First-principles data

cubic In<sub>14</sub>CoMn<sub>6</sub>Hf<sub>9</sub> [Fm-3m]; PBE; maximum local spin moment: 0.910 μ_B
tetragonal CoBa<sub>2</sub>HgO<sub>4</sub> [P4/mmm]; SevenNet-l3i5 (machine-learned potential) (remark: doubtful: it relaxed to a cell whose proportions differ from the given one's by over 8%); elastic constant C<sub>44</sub>: 17.35 GPa; Poisson's ratio (Voigt–Reuss–Hill average): 0.320; longitudinal acoustic velocity (polycrystalline average): 3.848 km/s; isotropic aggregate V<sub>S</sub>: 1.980 km/s; Debye temperature derived from elastic moduli: 246.4 K